First-principles data

compound, space group, case, theory, remark, result
ZnTe (zinc telluride), -, Mn interstitial, r2SCAN+rVV10 with HSE06 band edges, a lower state may be missing, upper limit of the stable charge-state range 2 e
rhombohedral LaAlO3, R-3c, interstitial Ar, DD-RSH-CAM, the carriers may be the host's own; a lower state may be missing; this method missed its lab check, upper limit of the stable charge-state range 2 e; lower limit of the stable charge states 0.00 e
ZrSiO4 (zirconium silicate), #141, Ni interstitial, r2SCAN with HSE06 band edges, a lower state may be missing, upper limit of the stable charge-state range 3 e
Al7GaN8, #8, "Nb replacing Ga, ordered alloy", r2SCAN with HSE06 band edges, -, upper limit of the stable charge-state range 2 e; lower limit of the stable charge states -1 e
rhombohedral barium titanate, -, Mo interstitial, r2SCAN with HSE06 band edges, a lower state may be missing; the guest may have taken a host atom's site; a further charge may be stable, upper limit of the stable charge-state range 6 e
Al3InP4, #215, "Si interstitial, ordered alloy", r2SCAN with HSE06 band edges, a lower state may be missing; the guest may have taken a host atom's site, upper limit of the stable charge-state range 4 e
Si2CN4 (silicon carbodiimide nitride), #41, Pd replacing C, HSE06, the carriers may be the host's own; a charge may not be stable; a further charge may be stable, upper limit of the stable charge-state range 2 e; lower limit of the stable charge states -3 e
Al7BN8, #8, "Mn replacing B, ordered alloy", HSE06, this method missed its lab check, upper limit of the stable charge-state range 2 e; lower limit of the stable charge states -1 e
AlGaSb2, #115, "Zn replacing Al, ordered alloy", r2SCAN+rVV10 with HSE06 band edges, this method missed its lab check, upper limit of the stable charge-state range 0.00 e; lower limit of the stable charge states -1 e
As2Se3 (arsenic triselenide), #12, "Au replacing As, Wyckoff letter i, multiplicity 4, bonded to 3 Se, mean bond length 2.47 Å", r2SCAN+rVV10 with HSE06 band edges, a lower state may be missing; a charge may not be stable; this method missed its lab check, upper limit of the stable charge-state range 2 e
InAlP2, P-4m2, I on P's site, DD-RSH-CAM, -, upper limit of the stable charge-state range 2 e; lower limit of the stable charge states 0.00 e
MgZn7Se8, F-43m, "Ca on Mg's site, an ordered alloy", DD-RSH-CAM, a charge may not be stable; a further charge may be stable, upper limit of the stable charge-state range 2 e; lower limit of the stable charge states 0.00 e
rocksalt lead selenide, -, Gd replacing Pb, r2SCAN+rVV10 with HSE06 band edges, a further charge may be stable; this method missed its lab check, upper limit of the stable charge-state range 1 e; lower limit of the stable charge states 0.00 e
Al2SbAs, #115, "Si replacing Sb, ordered alloy", DD-RSH-CAM, this method missed its lab check, upper limit of the stable charge-state range 0.00 e; lower limit of the stable charge states -1 e
Al3GaP4, #215, "Sn replacing Al, ordered alloy", r2SCAN with HSE06 band edges, this method missed its lab check, upper limit of the stable charge-state range 1 e; lower limit of the stable charge states 0.00 e
CdMg3Te4, #215, "C replacing Mg, ordered alloy", r2SCAN+rVV10 with HSE06 band edges, -, upper limit of the stable charge-state range 2 e